Simulation summary

At the G0W0 from r2SCAN level, monoclinic HfNbO3N (#4) shows a calculated G₀W₀ gap of 3.73 eV.